{"compound": "amorphous InGaZnO4 (cooled at 270 K/ps)", "system": "O atom (bonded to 2 In and 1 Zn at 1.96 to 2.10 Å), defect-free, quenched sample 8", "method": "LAK on r2SCAN geometries", "remark": "such values missed their lab check; a learned potential made the glass", "quadrupole coupling C_Q of ¹⁷O [MHz]": 5.34}
{"compound": "amorphous indium gallium zinc oxide with an atomic ratio of In:Ga:Zn = 1:2:1", "system": "O atom (bonded to 1 In and 2 Ga; 3.70 Å from the defect) at an O vacancy holding one H (charge +1; as H on metal; the missing O was bonded to 3 Ga; nearest metals Ga at 1.7 Å, Ga at 2.7 Å, Zn at 3.2 Å, Ga at 3.3 Å and Zn at 3.5 Å)", "method": "r²SCAN", "remark": "such values missed their lab check; a learned potential made the glass", "quadrupole coupling C_Q of ¹⁷O [MHz]": 5.73, "field-gradient asymmetry η": 0.77}
{"compound": "amorphous indium gallium zinc oxide with an atomic ratio of In:Ga:Zn = 10:1:1", "system": "O atom (bonded to 3 In and 1 Zn; 3.22 Å from the defect) at an O vacancy (charge +2; the missing O was bonded to 2 In and 1 Zn; nearest metals In at 2.1 Å, Zn at 2.2 Å, In at 2.6 Å, In at 3.3 Å and In at 3.4 Å)", "method": "LAK on r2SCAN geometries", "remark": "such values missed their lab check; a learned potential made the glass", "quadrupole coupling C_Q of ¹⁷O [MHz]": 2.40}
{"compound": "glassy Ga2O3", "system": "O atom (neighbours Ga at 1.84 Å (which has 4 O), Ga at 1.90 Å (4 O), Ga at 2.01 Å (5 O); 3.74 Å from the defect) at interstitial H (charge -1; as H on metal; nearest metals Ga at 1.5 Å, Ga at 1.9 Å, Ga at 2.9 Å, Ga at 3.2 Å and Ga at 3.3 Å)", "method": "r²SCAN", "remark": "such values missed their lab check; a learned potential made the glass; usually not the lowest form at this charge", "quadrupole coupling C_Q of ¹⁷O [MHz]": 4.42, "field-gradient asymmetry η": 0.59}